formula & system & functional & remark & result \\
\hline
isolated neutral N–N atom pair & most stable electronic state found, E = 0 for the dissociated atoms & scalar-relativistic Hartree-Fock & not checked against measurements & interaction energy (0.05 Å apart) 10186.7 eV; interaction energy (0.07 Å apart) 6530.9 eV; interaction energy (0.1 Å apart) 3929.0 eV; interaction energy (0.125 Å apart) 2774.9 eV; interaction energy (0.15 Å apart) 2040.3 eV; interaction energy (0.2 Å apart) 1196.9 eV \\
single gas-phase pair of neutral Pd and W atoms & most stable electronic state found, E = 0 for the dissociated atoms & scalar-relativistic PBE0 & not checked against measurements & interaction energy (0.9 Å apart) 392.9 eV; interaction energy (1 Å apart) 236.3 eV \\
single gas-phase pair of neutral Mn and Ag atoms & most stable electronic state found, E = 0 for the dissociated atoms & scalar-relativistic CCSD(T) & not checked against measurements & interaction energy (2.4 Å apart) -0.806 eV \\
an isolated pair of neutral Kr and Bi atoms & lowest electronic state found, relative to the separate atoms & scalar-relativistic r²SCAN & not checked against measurements & interaction energy (0.8 Å apart) 702.0 eV; interaction energy (0.9 Å apart) 438.0 eV; interaction energy (1 Å apart) 280.9 eV \\
single gas-phase pair of neutral Na and Au atoms & most stable electronic state found, E = 0 for the dissociated atoms & scalar-relativistic Hartree-Fock & not checked against measurements & interaction energy (1.2 Å apart) 45.55 eV; interaction energy (1.3 Å apart) 30.02 eV; interaction energy (1.4 Å apart) 19.92 eV; interaction energy (1.5 Å apart) 13.12 eV; interaction energy (1.6 Å apart) 8.543 eV; interaction energy (1.8 Å apart) 3.357 eV \\
an isolated pair of neutral Rb and Cd atoms & lowest electronic state found, relative to the separate atoms & scalar-relativistic MP2 & not checked against measurements & interaction energy (0.9 Å apart) 334.9 eV; interaction energy (1 Å apart) 210.0 eV; interaction energy (1.1 Å apart) 136.1 eV; interaction energy (1.2 Å apart) 90.76 eV; interaction energy (1.3 Å apart) 61.83 eV; interaction energy (1.4 Å apart) 42.80 eV \\
single gas-phase pair of neutral La and Pt atoms & most stable electronic state found, E = 0 for the dissociated atoms & scalar-relativistic ωB97M-V & not checked against measurements; lacks spin-orbit coupling, which matters here & interaction energy (1.2 Å apart) 124.6 eV; interaction energy (1.3 Å apart) 76.16 eV; interaction energy (1.4 Å apart) 45.80 eV; interaction energy (1.5 Å apart) 26.56 eV; interaction energy (1.6 Å apart) 14.20 eV; interaction energy (1.8 Å apart) 1.362 eV \\
single gas-phase pair of neutral Na and Ba atoms & most stable electronic state found, E = 0 for the dissociated atoms & scalar-relativistic MP2 & not checked against measurements & interaction energy (1.8 Å apart) 9.087 eV; interaction energy (2.8 Å apart) 1.037 eV; interaction energy (3 Å apart) 0.605 eV; interaction energy (3.25 Å apart) 0.274 eV; interaction energy (3.5 Å apart) 0.103 eV \\
single gas-phase pair of neutral Br and In atoms & most stable electronic state found, E = 0 for the dissociated atoms & scalar-relativistic CCSD(T) & not checked against measurements & interaction energy (0.45 Å apart) 3475.7 eV; interaction energy (0.5 Å apart) 2503.9 eV; interaction energy (0.6 Å apart) 1412.6 eV; interaction energy (0.7 Å apart) 852.7 eV; interaction energy (0.8 Å apart) 522.8 eV; interaction energy (0.9 Å apart) 319.1 eV \\
single gas-phase pair of neutral Si and Rh atoms & most stable electronic state found, E = 0 for the dissociated atoms & scalar-relativistic PBE0 & not checked against measurements & interaction energy (0.2 Å apart) 11299.5 eV; interaction energy (0.25 Å apart) 6923.3 eV; interaction energy (0.3 Å apart) 4550.9 eV; interaction energy (0.35 Å apart) 3169.2 eV; interaction energy (0.4 Å apart) 2255.2 eV; interaction energy (0.45 Å apart) 1612.0 eV \\
single gas-phase pair of neutral O and Ag atoms & most stable electronic state found, E = 0 for the dissociated atoms & scalar-relativistic ωB97M-V & not checked against measurements & interaction energy (1.1 Å apart) 30.28 eV; interaction energy (1.2 Å apart) 17.63 eV; interaction energy (1.3 Å apart) 9.735 eV; interaction energy (1.4 Å apart) 4.918 eV; interaction energy (1.5 Å apart) 1.907 eV; interaction energy (1.6 Å apart) 0.017 eV \\
an isolated pair of neutral As and Ir atoms & lowest electronic state found, relative to the separate atoms & scalar-relativistic LDA & not checked against measurements; lacks spin-orbit coupling, which matters here & interaction energy (1.6 Å apart) 3.461 eV; interaction energy (1.8 Å apart) -3.767 eV; interaction energy (2 Å apart) -5.784 eV \\
single gas-phase pair of neutral He and Fe atoms & most stable electronic state found, E = 0 for the dissociated atoms & scalar-relativistic r²SCAN & not checked against measurements & interaction energy (0.6 Å apart) 69.38 eV; interaction energy (0.7 Å apart) 41.62 eV; interaction energy (0.8 Å apart) 25.44 eV; interaction energy (0.9 Å apart) 15.62 eV; interaction energy (1 Å apart) 9.691 eV; interaction energy (1.1 Å apart) 6.163 eV \\
an isolated pair of neutral Na and S atoms & lowest electronic state found, relative to the separate atoms & scalar-relativistic PBE0 & not checked against measurements & interaction energy (1.5 Å apart) 6.002 eV; interaction energy (1.6 Å apart) 3.472 eV; interaction energy (1.8 Å apart) 0.309 eV; interaction energy (2 Å apart) -1.326 eV; interaction energy (2.2 Å apart) -2.220 eV \\
an isolated pair of neutral Zn and Zr atoms & lowest electronic state found, relative to the separate atoms & scalar-relativistic PBE0 & not checked against measurements & interaction energy (1.3 Å apart) 36.39 eV; interaction energy (1.4 Å apart) 24.57 eV; interaction energy (1.5 Å apart) 16.71 eV; interaction energy (1.6 Å apart) 11.36 eV; interaction energy (1.8 Å apart) 5.106 eV; interaction energy (2 Å apart) 2.009 eV \\
single gas-phase pair of neutral N and Se atoms & most stable electronic state found, E = 0 for the dissociated atoms & scalar-relativistic MP2 & not checked against measurements & interaction energy (1 Å apart) 34.17 eV; interaction energy (1.1 Å apart) 17.16 eV; interaction energy (1.2 Å apart) 7.083 eV; interaction energy (1.3 Å apart) 1.331 eV; interaction energy (1.4 Å apart) -1.628 eV; interaction energy (1.5 Å apart) -2.604 eV \\
single gas-phase pair of neutral S and Xe atoms & most stable electronic state found, E = 0 for the dissociated atoms & scalar-relativistic PBE0 & not checked against measurements & interaction energy (3.25 Å apart) 0.024 eV \\
single gas-phase pair of neutral Mg and Ti atoms & most stable electronic state found, E = 0 for the dissociated atoms & scalar-relativistic MP2 & not checked against measurements & interaction energy (0.15 Å apart) 9353.2 eV; interaction energy (0.2 Å apart) 5352.2 eV; interaction energy (0.25 Å apart) 3358.6 eV; interaction energy (0.3 Å apart) 2279.0 eV; interaction energy (0.35 Å apart) 1625.1 eV; interaction energy (0.4 Å apart) 1141.5 eV \\
single gas-phase pair of neutral Ne and Nb atoms & most stable electronic state found, E = 0 for the dissociated atoms & scalar-relativistic Hartree-Fock & not checked against measurements & interaction energy (1.1 Å apart) 47.06 eV; interaction energy (1.2 Å apart) 32.40 eV; interaction energy (1.3 Å apart) 21.79 eV; interaction energy (1.4 Å apart) 14.59 eV; interaction energy (1.5 Å apart) 9.506 eV; interaction energy (1.6 Å apart) 6.154 eV \\
single gas-phase pair of neutral Ne and Cl atoms & most stable electronic state found, E = 0 for the dissociated atoms & scalar-relativistic ωB97M-V & not checked against measurements & interaction energy (2.6 Å apart) 0.051 eV; interaction energy (2.8 Å apart) 0.011 eV \\
single gas-phase pair of neutral Mn and I atoms & most stable electronic state found, E = 0 for the dissociated atoms & scalar-relativistic LDA & not checked against measurements & interaction energy (0.3 Å apart) 8292.3 eV; interaction energy (0.35 Å apart) 5603.9 eV; interaction energy (0.4 Å apart) 3931.7 eV; interaction energy (0.45 Å apart) 2838.1 eV; interaction energy (0.5 Å apart) 2051.9 eV; interaction energy (0.6 Å apart) 1102.1 eV \\
an isolated pair of neutral Ga and Cs atoms & lowest electronic state found, relative to the separate atoms & scalar-relativistic ωB97M-V & not checked against measurements & interaction energy (0.3 Å apart) 10064.9 eV; interaction energy (0.35 Å apart) 6805.4 eV; interaction energy (0.4 Å apart) 4768.6 eV; interaction energy (0.45 Å apart) 3351.6 eV; interaction energy (0.5 Å apart) 2416.9 eV; interaction energy (0.6 Å apart) 1358.6 eV \\
single gas-phase pair of neutral K and Sn atoms & most stable electronic state found, E = 0 for the dissociated atoms & scalar-relativistic Hartree-Fock & not checked against measurements & interaction energy (0.6 Å apart) 1000.6 eV; interaction energy (0.7 Å apart) 590.3 eV; interaction energy (0.8 Å apart) 365.3 eV; interaction energy (0.9 Å apart) 238.8 eV; interaction energy (1 Å apart) 162.3 eV; interaction energy (1.1 Å apart) 112.9 eV \\
single gas-phase pair of neutral B and P atoms & most stable electronic state found, E = 0 for the dissociated atoms & scalar-relativistic LDA & not checked against measurements & interaction energy (0.3 Å apart) 832.2 eV; interaction energy (0.35 Å apart) 582.7 eV; interaction energy (0.4 Å apart) 415.1 eV; interaction energy (0.45 Å apart) 301.1 eV; interaction energy (0.5 Å apart) 222.6 eV; interaction energy (0.6 Å apart) 128.8 eV \\